DFT-r2SCAN run on La2RhGe in Amm2, #38 finished: spectral reflectance R(λ) at 450 nm = 47 %, spectral reflectance R(λ) at 550 nm = 52 %, spectral reflectance R(λ) at 633 nm = 53 %, spectral reflectance R(λ) at 650 nm = 53 %
DFT-r2SCAN run on Hf3Pt12Sn in P4/mmm finished: spectral reflectance R(λ) at 450 nm = 59 %, spectral reflectance R(λ) at 550 nm = 56 %, spectral reflectance R(λ) at 633 nm = 60 %, spectral reflectance R(λ) at 650 nm = 60 %
r2SCAN+rVV10 run on Y5Ru2Te2 in Cmce, #64 finished: spectral reflectance R(λ) at 450 nm = 44 %, spectral reflectance R(λ) at 550 nm = 46 %, spectral reflectance R(λ) at 633 nm = 44 %, spectral reflectance R(λ) at 650 nm = 43 %
DFT-r2SCAN run on Ba2MgAu3Ga4 in P-4m2, #115 finished: spectral reflectance R(λ) at 450 nm = 50 %, spectral reflectance R(λ) at 550 nm = 55 %, spectral reflectance R(λ) at 633 nm = 61 %, spectral reflectance R(λ) at 650 nm = 61 %
DFT-r2SCAN run on NiRuCuGe in F-43m, #216 finished: spectral reflectance R(λ) at 450 nm = 43 %, spectral reflectance R(λ) at 550 nm = 48 %, spectral reflectance R(λ) at 633 nm = 52 %, spectral reflectance R(λ) at 650 nm = 54 %
DFT-r2SCAN run on Sr3Mg4Ag4 in Immm, #71 finished: spectral reflectance R(λ) at 450 nm = 66 %, spectral reflectance R(λ) at 550 nm = 68 %, spectral reflectance R(λ) at 633 nm = 76 %, spectral reflectance R(λ) at 650 nm = 77 %
DFT-r2SCAN run on SmNi2As2 in P4/nmm finished: spectral reflectance R(λ) at 450 nm = 48 %, spectral reflectance R(λ) at 550 nm = 50 %, spectral reflectance R(λ) at 633 nm = 48 %, spectral reflectance R(λ) at 650 nm = 48 %
DFT-r2SCAN run on ScHf4Ti in C2, #5 finished: spectral reflectance R(λ) at 450 nm = 55 %, spectral reflectance R(λ) at 550 nm = 58 %, spectral reflectance R(λ) at 633 nm = 53 %, spectral reflectance R(λ) at 650 nm = 53 %
DFT-r2SCAN run on Y2RuGa2 in C2/m, #12 finished: spectral reflectance R(λ) at 450 nm = 44 %, spectral reflectance R(λ) at 550 nm = 51 %, spectral reflectance R(λ) at 633 nm = 52 %, spectral reflectance R(λ) at 650 nm = 54 %
DFT-r2SCAN run on SrCu2Ga3 in P6/mmm, #191 finished: spectral reflectance R(λ) at 450 nm = 58 %, spectral reflectance R(λ) at 550 nm = 58 %, spectral reflectance R(λ) at 633 nm = 67 %, spectral reflectance R(λ) at 650 nm = 69 %
DFT-r2SCAN run on MgNi5Al6 in Cmmm, #65 finished: spectral reflectance R(λ) at 450 nm = 53 %, spectral reflectance R(λ) at 550 nm = 51 %, spectral reflectance R(λ) at 633 nm = 49 %, spectral reflectance R(λ) at 650 nm = 49 %
DFT-r2SCAN run on CaRh4Si2 in P42/mnm, #136 finished: spectral reflectance R(λ) at 450 nm = 61 %, spectral reflectance R(λ) at 550 nm = 58 %, spectral reflectance R(λ) at 633 nm = 56 %, spectral reflectance R(λ) at 650 nm = 56 %
DFT-r2SCAN run on neptunium disilicide (NpSi2) in I41/amd, #141 finished: spectral reflectance R(λ) at 450 nm = 52 %, spectral reflectance R(λ) at 550 nm = 53 %, spectral reflectance R(λ) at 633 nm = 57 %, spectral reflectance R(λ) at 650 nm = 57 %
DFT-r2SCAN run on Y2Rh4Ge3 in Cmce, #64 finished: spectral reflectance R(λ) at 450 nm = 51 %, spectral reflectance R(λ) at 550 nm = 53 %, spectral reflectance R(λ) at 633 nm = 51 %, spectral reflectance R(λ) at 650 nm = 51 %
DFT-r2SCAN run on ScNiIrSn in F-43m, #216 finished: spectral reflectance R(λ) at 450 nm = 45 %, spectral reflectance R(λ) at 550 nm = 40 %, spectral reflectance R(λ) at 633 nm = 43 %, spectral reflectance R(λ) at 650 nm = 44 %
DFT-r2SCAN run on Ta7Nb5 in Cmmm finished: spectral reflectance R(λ) at 450 nm = 48 %, spectral reflectance R(λ) at 550 nm = 43 %, spectral reflectance R(λ) at 633 nm = 49 %, spectral reflectance R(λ) at 650 nm = 54 %
DFT-r2SCAN run on Nb12PdGa3 in Pmmm, #47 finished: spectral reflectance R(λ) at 450 nm = 57 %, spectral reflectance R(λ) at 550 nm = 62 %, spectral reflectance R(λ) at 633 nm = 66 %, spectral reflectance R(λ) at 650 nm = 65 %
DFT-r2SCAN run on Sr2RhPdAl4 in Amm2 finished: spectral reflectance R(λ) at 450 nm = 37 %, spectral reflectance R(λ) at 550 nm = 47 %, spectral reflectance R(λ) at 633 nm = 60 %, spectral reflectance R(λ) at 650 nm = 61 %
DFT-r2SCAN run on Ba2MgAg in Cmcm finished: spectral reflectance R(λ) at 450 nm = 57 %, spectral reflectance R(λ) at 550 nm = 63 %, spectral reflectance R(λ) at 633 nm = 60 %, spectral reflectance R(λ) at 650 nm = 60 %
DFT-r2SCAN run on Y4AuPSe2 in P2/m, #10 finished: spectral reflectance R(λ) at 450 nm = 29 %, spectral reflectance R(λ) at 550 nm = 26 %, spectral reflectance R(λ) at 633 nm = 26 %, spectral reflectance R(λ) at 650 nm = 28 %
DFT-r2SCAN run on Y2Ga3Sn3 in Pmmm finished: spectral reflectance R(λ) at 450 nm = 70 %, spectral reflectance R(λ) at 550 nm = 71 %, spectral reflectance R(λ) at 633 nm = 72 %, spectral reflectance R(λ) at 650 nm = 72 %
DFT-r2SCAN run on Sc2ZrAlN in P4/mmm, #123 finished: spectral reflectance R(λ) at 450 nm = 53 %, spectral reflectance R(λ) at 550 nm = 57 %, spectral reflectance R(λ) at 633 nm = 53 %, spectral reflectance R(λ) at 650 nm = 52 %
DFT-r2SCAN run on Sr2Cu3 in Cmcm, #63 finished: spectral reflectance R(λ) at 450 nm = 48 %, spectral reflectance R(λ) at 550 nm = 57 %, spectral reflectance R(λ) at 633 nm = 57 %, spectral reflectance R(λ) at 650 nm = 57 %
DFT-r2SCAN run on ScMgIn in P-62m finished: spectral reflectance R(λ) at 450 nm = 55 %, spectral reflectance R(λ) at 550 nm = 58 %, spectral reflectance R(λ) at 633 nm = 62 %, spectral reflectance R(λ) at 650 nm = 62 %